DFT results

Crystal & System & Functional & Remark & Result \\
\hline
β-Si3N4(0001) with 6.0 NH2 and 6.0 NH per nm² & etch step (*N)SiF3 + CHF3(g) → *N(CHF2) + SiF4(g) (CHF3 breaking the last Si-N back bond; once the site has reacted with 2 HF), 1.50 nm² cell & transition-state theory on rev-vdW-DF2//r2SCAN+rVV10 & r2SCAN+rVV10 missed its lab check on barriers & log10 of the rate of passage through the TS in s⁻¹ per free site from the gas-phase reactant at 1 Torr and 25 °C -45.6; log10 of the rate of passage through the TS in s⁻¹ per free site from the gas-phase reactant at 1 Torr and 250 °C -25.8; log10 of the rate of passage through the TS in s⁻¹ per free site from the gas-phase reactant at 1 Torr and 600 °C -15.0; log₁₀ of the surface reaction rate constant k (s⁻¹) from the adsorbed state at 25 °C -40.1; log₁₀ of the surface reaction rate constant k (s⁻¹) from the adsorbed state at 250 °C -18.3; log₁₀ of the surface reaction rate constant k (s⁻¹) from the adsorbed state at 600 °C -6.6 \\
α-cristobalite SiO₂(101) at 4.9 NH₂/nm² & etch step (*O)3Si(NH2) + HF(g) → (*O)3SiF + NH3(g) (HF replacing NH2), 1.63 nm² surface cell & transition-state theory on RPBE//r2SCAN+rVV10 & r2SCAN+rVV10 missed its lab check on barriers; the surface is metastable, as it has a lower form & log10 of the rate of passage through the TS in s⁻¹ per free site from the gas-phase reactant at 1 Torr and 25 °C -7.3; log10 of the rate of passage through the TS in s⁻¹ per free site from the gas-phase reactant at 1 Torr and 250 °C -3.2; log10 of the rate of passage through the TS in s⁻¹ per free site from the gas-phase reactant at 1 Torr and 600 °C -1.1; log₁₀ of the surface reaction rate constant k (s⁻¹) from the adsorbed state at 25 °C -4.3; log₁₀ of the surface reaction rate constant k (s⁻¹) from the adsorbed state at 250 °C 2.8; log₁₀ of the surface reaction rate constant k (s⁻¹) from the adsorbed state at 600 °C 6.6 \\
GaSb (110) surface, otherwise clean & reaction AsH3(g) + CH3* → AsH2* + CH4(g) (exchange with a surface group; the molecule's H atom bonds to the surface group's C atom, and the rest of the molecule stays on the surface) at a surface Ga atom, Sb-H at a neighbouring site, 1.58 nm² periodic surface cell & transition-state theory on rev-vdW-DF2//r2SCAN+rVV10 & not checked against measurements & log rate (base 10, s⁻¹ per free site) with the gas at 1 Torr as the initial state, at 400 °C -2.7; log rate (base 10, s⁻¹ per free site) with the gas at 1 Torr as the initial state, at 550 °C -1.8; log rate (base 10, s⁻¹ per free site) with the gas at 1 Torr as the initial state, at 700 °C -1.2; log10 k (s⁻¹) for barrier crossing from the adsorbed state, 400 °C 4.1; log10 k (s⁻¹) for barrier crossing from the adsorbed state, 550 °C 5.5; log10 k (s⁻¹) for barrier crossing from the adsorbed state, 700 °C 6.4 \\
Si₀.₅Ge₀.₅(100) with Si–OH and Ge–H on every dimer, alternating between the two sides of the row & etch step (*Ge)2(*GeH)Si(OH) + H2O(g) → (*Ge)2Si(OH)2 + *GeH2 (H2O breaking the Si-Ge dimer bond), Si site, starting coordination 1 O (1.66 Å) + 3 Ge (2.39, 2.39, 2.46 Å), rupture of the 2.46 Å bond, lateral cell area 1.22 nm² & transition-state theory on rev-vdW-DF2//r2SCAN+rVV10 & r2SCAN+rVV10 missed its lab check on barriers; one random arrangement of the alloy & log10 of the rate of passage through the TS in s⁻¹ per free site from the gas-phase reactant at 1 Torr and 25 °C -9.7; log10 of the rate of passage through the TS in s⁻¹ per free site from the gas-phase reactant at 1 Torr and 250 °C -4.6; log10 of the rate of passage through the TS in s⁻¹ per free site from the gas-phase reactant at 1 Torr and 600 °C -1.8; log₁₀ of the surface reaction rate constant k (s⁻¹) from the adsorbed state at 25 °C -7.7; log₁₀ of the surface reaction rate constant k (s⁻¹) from the adsorbed state at 250 °C 1.0; log₁₀ of the surface reaction rate constant k (s⁻¹) from the adsorbed state at 600 °C 5.6 \\
InN (0001) surface, 2×2, In adatoms, otherwise adsorbate-free & reaction SiH2Cl2(g) → SiH2Cl* + Cl* (dissociative adsorption; SiH2Cl goes to the In adatom and Cl to the In rest atom) at an adatom and the nearest rest atom (bare In and bare In), 1.30 nm² surface cell & transition-state theory on HSE06-D3(BJ)//r2SCAN+rVV10 & r2SCAN+rVV10 missed its lab check on barriers; a lower path may exist; the path was followed in a higher electronic state & log rate (base 10, s⁻¹ per free site) with the gas at 1 Torr as the initial state, at 400 °C 3.0; log rate (base 10, s⁻¹ per free site) with the gas at 1 Torr as the initial state, at 550 °C 2.8; log rate (base 10, s⁻¹ per free site) with the gas at 1 Torr as the initial state, at 700 °C 2.7; log10 k (s⁻¹) for barrier crossing from the adsorbed state, 400 °C 8.5; log10 k (s⁻¹) for barrier crossing from the adsorbed state, 550 °C 9.2; log10 k (s⁻¹) for barrier crossing from the adsorbed state, 700 °C 9.7 \\
ZnF₂(110) & ligand transfer F* + SiHCl(CH3)2 → H* + SiFCl(CH3)2, which hands H to a top Zn atom (originally bonded to 5 F), 1.65 nm² surface cell & transition-state theory on ωB97M-V//r2SCAN+rVV10 & r2SCAN+rVV10 missed its lab check on barriers; a lower path may exist; the barrier may be largely the molecule's release from another site & lg(r/s⁻¹) per free surface site at 150 °C, starting from the gas at a pressure of 1 Torr -3.5; lg(r/s⁻¹) per free surface site at 250 °C, starting from the gas at a pressure of 1 Torr -2.9; lg(r/s⁻¹) per free surface site at 350 °C, starting from the gas at a pressure of 1 Torr -2.4; log10 k (k in s⁻¹) at 150 °C, starting from the adsorbed state -3.1; log10 k (k in s⁻¹) at 250 °C, starting from the adsorbed state -0.2; log10 k (k in s⁻¹) at 350 °C, starting from the adsorbed state 1.7 \\
Ge(100)-(2×1), SH + H on every dimer, non-alternating (all SH on the same side of the dimer row) & reaction S-H* + AlMe3 → S-AlMe2* + CH4 (first ligand exchange), 1.28 nm² surface cell & transition-state theory on RPBE//r2SCAN+rVV10 & r2SCAN+rVV10 missed its lab check on barriers & log rate (base 10, s⁻¹ per free site) with the gas at 1 Torr as the initial state, at 100 °C -8.7; log rate (base 10, s⁻¹ per free site) with the gas at 1 Torr as the initial state, at 200 °C -7.0; log rate (base 10, s⁻¹ per free site) with the gas at 1 Torr as the initial state, at 300 °C -5.9; log rate (base 10, s⁻¹ per free site) with the gas at 1 Torr as the initial state, at 400 °C -5.1 \\
Si(100)(2×1) with two H atoms per dimer (one on each Si) & etch step H2O2(g) → H2O (near the surface, with no covalent bond to it) + O (on the site's neighbour Si and a further Si), with the surface's Si-Si parted (the first reaction of H2O2 near the Si-Si back bond of (*Si)2(*SiH)SiH; biaxially strained by +2%), 1.23 nm² surface cell & transition-state theory on rev-vdW-DF2//r2SCAN+rVV10 & r2SCAN+rVV10 missed its lab check on barriers; another bond may react more easily & log10 of the rate of passage through the TS in s⁻¹ per free site from the gas-phase reactant at 1 Torr and 25 °C -1.5; log10 of the rate of passage through the TS in s⁻¹ per free site from the gas-phase reactant at 1 Torr and 250 °C 0.1; log10 of the rate of passage through the TS in s⁻¹ per free site from the gas-phase reactant at 1 Torr and 600 °C 1.2; log₁₀ of the surface reaction rate constant k (s⁻¹) from the adsorbed state at 25 °C 3.7; log₁₀ of the surface reaction rate constant k (s⁻¹) from the adsorbed state at 250 °C 7.1; log₁₀ of the surface reaction rate constant k (s⁻¹) from the adsorbed state at 600 °C 8.9 \\
hydroxylated monoclinic HfO2(-111), with 2.3 terminal OH and 2.3 bridging OH per nm² & reaction O-H* + Ge2H6 → O-GeH3* + GeH4 (first ligand exchange; GeH3 = germyl), 1.31 nm² cell & transition-state theory on HSE06-D3(BJ)//r2SCAN+rVV10 & r2SCAN+rVV10 missed its lab check on barriers & lg(r/s⁻¹) per vacant site for reaction from the gas phase at 100 °C and 1 Torr -4.2; lg(r/s⁻¹) per vacant site for reaction from the gas phase at 200 °C and 1 Torr -3.2; lg(r/s⁻¹) per vacant site for reaction from the gas phase at 300 °C and 1 Torr -2.6; lg(r/s⁻¹) per vacant site for reaction from the gas phase at 400 °C and 1 Torr -2.1; log10 k for the surface reaction of the adsorbed reactant (k in s⁻¹, 100 °C) -3.4; log10 k for the surface reaction of the adsorbed reactant (k in s⁻¹, 200 °C) -0.1 \\
clean GaAs(001)(2×4)-β2 & reaction Si2H6(g) → SiH3* + SiH3* (dissociative adsorption; SiH3 goes to the Ga atom and SiH3 to the As atom) at a threefold atom at the trench's edge and the dimer atom that it bears (bare Ga and bare As), 2.55 nm² surface cell & transition-state theory on RPBE//r2SCAN+rVV10 & r2SCAN+rVV10 missed its lab check on barriers & log rate (base 10, s⁻¹ per free site) with the gas at 1 Torr as the initial state, at 400 °C -10.0; log rate (base 10, s⁻¹ per free site) with the gas at 1 Torr as the initial state, at 550 °C -7.8; log rate (base 10, s⁻¹ per free site) with the gas at 1 Torr as the initial state, at 700 °C -6.2 \\
H-covered InP(001)-2×2 & reaction In(CH3)3(g) + H* → In(CH3)2* + CH4(g) (exchange with a surface group; the molecule's C atom bonds to the surface group's H atom, and the rest of the molecule stays on the surface) at a surface P atom, one H on each dimer, 1.39 nm² cell & transition-state theory on r2SCAN+rVV10 & not checked against measurements & log rate (base 10, s⁻¹ per free site) with the gas at 1 Torr as the initial state, at 400 °C 1.1; log rate (base 10, s⁻¹ per free site) with the gas at 1 Torr as the initial state, at 550 °C 1.0; log rate (base 10, s⁻¹ per free site) with the gas at 1 Torr as the initial state, at 700 °C 0.9; log10 k (s⁻¹) for barrier crossing from the adsorbed state, 400 °C 6.5; log10 k (s⁻¹) for barrier crossing from the adsorbed state, 550 °C 7.6; log10 k (s⁻¹) for barrier crossing from the adsorbed state, 700 °C 8.3 \\
amorphous Si2N2O with 1.7 NH2, 3.4 OH and 3.4 NH per nm² & reaction NH2* + MeOH → OMe* + NH3 (surface group's replacement), 1.18 nm² supercell & transition-state theory on r2SCAN+rVV10 & not checked against measurements; its edge-sharing tetrahedra may be unusually reactive; one patch of a glass that a learned potential made & lg(r/s⁻¹) per vacant site for reaction from the gas phase at 100 °C and 1 Torr -2.9; lg(r/s⁻¹) per vacant site for reaction from the gas phase at 200 °C and 1 Torr -2.0; lg(r/s⁻¹) per vacant site for reaction from the gas phase at 300 °C and 1 Torr -1.5; lg(r/s⁻¹) per vacant site for reaction from the gas phase at 400 °C and 1 Torr -1.0 \\